Simulation summary

Formula  Symmetry  Functional  Result
Hf$_{2}$O  P$\bar{3}$1m, #162  DFT (r2SCAN)  cell volume per atom 15.3 Å^3/atom
zinc tin antimonide (211) surface  I$\bar{4}$2d, #122  DFT (r2SCAN)  E$_{surf}$ 0.54 J m-2
SrHf4N6  Cmcm  hybrid DFT (HSE06)  ω$_{max}$(Γ) in HSE06 without LO-TO splitting 871 cm^-1; IR intensity of the strongest mode (HSE06) 7232 km/mol per formula unit; total IR intensity per unit volume (HSE06) 149.41 km/mol per Å³; strongest IR line intensity normalized to the sum of all IR intensities, calculated with HSE06 34 %; ν (strongest IR line, HSE06) 269 cm^-1
Sc$_{4}$Se$_{3}$S$_{2}$  C2/m, #12  DFT (r2SCAN)  lowest principal value of ρ$_{e}$-ph at 300 K from r2SCAN with any correction for spin-orbit interaction 47.13 μΩ-cm